Computed values

PbAl2I8 (space group P2/c), window: 120 400 by r2SCAN+rVV10 -> position of the strongest Raman peak between 120 and 400 cm⁻¹ 144 cm⁻¹, differential Raman cross-section per unit volume of the most intense peak between 120 and 400 cm⁻¹ 495.5 10⁻⁹ per cm and steradian, total Raman efficiency S_tot in the 120–400 cm⁻¹ window without LO lines 613.8 10⁻⁹ per cm and steradian, area of the dominant Raman band in the 120–400 cm⁻¹ window normalised to the whole-spectrum area 27 %, maximum zone-center phonon frequency without the nonanalytic correction 365 cm⁻¹
AuCaAsO₄ (space group Cmcm) by DFT-r2SCAN -> electron DOS mass 0.55 mₑ, effective electron mass mn* in the direction of lowest mass 0.23 mₑ, electron effective mass in the heaviest direction 1.07 mₑ, splitting between the lowest and next conduction bands at the conduction band minimum 2.16 eV, m*_DOS,h 2.79 mₑ, mh* along the lightest direction 0.65 mₑ
PbSr₃Se₄ (space group Pm3̄m) by r2SCAN+rVV10 -> average electron effective mass 0.20 mₑ
TiPtGa (space group P63/mmc) by r2SCAN+rVV10 -> net magnetic moment μ 0.00 μ_B/atom
Al4As2O9 (space group P-3c1) by DFT-r2SCAN -> electron DOS mass 5.92 mₑ, effective electron mass mn* in the direction of lowest mass 1.84 mₑ, splitting between the lowest and next conduction bands at the conduction band minimum 0.01 eV, m*_DOS,h 1.92 mₑ, mh* along the lightest direction 1.45 mₑ, effective hole mass mh* along the direction of largest mass 2.42 mₑ
K2Li4Cu9Si5 (space group P4/nmm) by DFT-r2SCAN -> ΔHf -0.15 eV/atom
K₄Po₂Te (space group R3̄m) by r2SCAN+rVV10 (remark: without LO-TO splitting) -> ω_max(Γ) 124 cm⁻¹
cubic K₂TeCl₆, gap: HSE06, wavelength: 589, thickness: 500 by r2SCAN+rVV10 with independent particles and HSE06's gap, where absorption reaches 1 per μm (remark: by direct transitions alone, 0.31 eV above the indirect gap) -> photon energy at α = 1 × 10⁴ cm⁻¹ 3.42 eV